Computed values

r2SCAN+rVV10 predicts that ordered CdSb0.75As0.25 [Pc] has a formation energy of -0.1 eV/atom.
r²SCAN gives InTaBr3 [R-3] a volume of 30 Å³/atom.
Boltzmann equation in r2SCAN+rVV10, with Cr's mass set to 27 predicts that CrSiS3 [R-3] (temperature: 300, mass of: Cr, mass: 27.0) has a mean width of the phonons, as a share of their frequency, at 300 K by the Boltzmann equation in r2SCAN, with one element's mass changed of 0.45 %, a share of the lattice thermal conductivity that is tunnelling between modes at 300 K by the Boltzmann equation in r2SCAN, with one element's mass changed of 0.46 %, a share of the heat-carrying phonons' scattering that is by four-phonon collisions at 300 K by the Boltzmann equation in r2SCAN, with one element's mass changed of 3.4 % and a free path beyond which half of the heat is carried at 300 K by the Boltzmann equation in r2SCAN, with one element's mass changed of 146.4 nm.
r2SCAN, from the Fermi surface predicts that Ge3AsO8 [Immm] has a mean plasma frequency of 2.62 eV.